{"compound": "orthorhombic Ni6SiB2", "space_group": "Immm", "method": "DFT-r2SCAN", "interband ε2 (3 eV)": 9.3, "interband ε2 (5 eV)": 7.7}
{"compound": "tetragonal HgGeSb2", "space_group": "I-42d", "method": "r²SCAN+rVV10", "interband ε2 (0.5 eV)": 7.3, "interband ε2 (0.75 eV)": 13, "interband ε2 (1 eV)": 26, "interband ε2 (1.25 eV)": 24, "interband ε2 (1.5 eV)": 19, "interband ε2 (2 eV)": 12}
{"compound": "monoclinic Ag2Mg3Ba", "space_group": "C2/m", "method": "DFT-r2SCAN", "interband ε2 (0.5 eV)": 120, "interband ε2 (0.75 eV)": 60, "interband ε2 (1 eV)": 34, "interband ε2 (1.25 eV)": 24, "interband ε2 (1.5 eV)": 17, "interband ε2 (2 eV)": 8.9}
{"compound": "rhombohedral Pt2Pd2Ni", "space_group": "R-3m", "method": "DFT-r2SCAN", "interband ε2 (3 eV)": 11, "interband ε2 (5 eV)": 5.0}
{"compound": "tetragonal InZr2ScC", "space_group": "P4/mmm", "method": "DFT-r2SCAN", "interband ε2 (0.5 eV)": 1.4, "interband ε2 (0.75 eV)": 4.0, "interband ε2 (1 eV)": 7.5, "interband ε2 (1.25 eV)": 11, "interband ε2 (1.5 eV)": 11, "interband ε2 (2 eV)": 17}
{"compound": "monoclinic Au4Cu3", "space_group": "C2/m", "method": "DFT-r2SCAN", "interband ε2 (3 eV)": 7.3, "interband ε2 (5 eV)": 4.8}
{"compound": "hexagonal Zr5Ge3Si", "space_group": "P6_3/mcm", "method": "DFT-r2SCAN", "interband ε2 (3 eV)": 15, "interband ε2 (5 eV)": 13}
{"compound": "tetragonal Ga2Pt9Hf", "space_group": "P4/mmm", "method": "DFT-r2SCAN", "interband ε2 (0.5 eV)": 23, "interband ε2 (0.75 eV)": 26, "interband ε2 (1 eV)": 27, "interband ε2 (1.25 eV)": 26, "interband ε2 (1.5 eV)": 25, "interband ε2 (2 eV)": 33}